{"formula": "cadmium zinc oxide (CdZn5O6)", "sg": "Cm, #8", "xc": "DFT-LDA", "directionally averaged hole effective mass (harmonic mean) [m_0]": 0.263}
{"formula": "lutetium pyrogermanate", "sg": "C2/m, #12", "xc": "DFT (PBEsol)", "remark": "doubtful", "directionally averaged hole effective mass (harmonic mean) [m_0]": 2.652}
{"formula": "Au3O4", "sg": "P21/c", "case": "(010) surface, 13.6 Å film", "xc": "r2SCAN+rVV10", "N(E) within ~0.2 eV of E_F [states/eV per atom]": 0.593}
{"formula": "magnesium platinum phosphide (MgPtP)", "sg": "Pmc2_1, #26", "case": "point defect C_P (site 1 of 2), 1 of 8 replaced", "xc": "hybrid DFT (HSE06)", "N(E) within ~0.4 eV of E_F [states/eV per atom]": 0.155}
{"formula": "RhAsTe", "sg": "Pca2_1, #29", "xc": "DFT (PBEsol)", "mean atomic volume [Å^3/atom]": 19.5}
{"formula": "spinel titanium disulfide", "case": "point defect Lu_Ti, 1 of 16 replaced", "xc": "DFT (PBEsol)", "substitution energy [eV]": -0.09}
{"formula": "CaGe2O5", "sg": "P-1, #2", "case": "point defect As_O (site 1 of 5), 1 of 20 replaced", "xc": "HSEsol", "theoretical widest gap in the density of states around E_F [eV]": 1.671, "theoretical E_gap (HOMO-LUMO) [eV]": 1.671, "net spin magnetic moment per cell [Bohr magnetons]": 1, "highest spin moment of any atom [Bohr magnetons]": 0.363}
{"formula": "scandium hafnium telluride (ScHfTe4)", "sg": "P2/m, #10", "case": "2D sheet, 2 monolayers", "xc": "HSE06+D3(BJ)", "theoretical band gap [eV]": 0.00}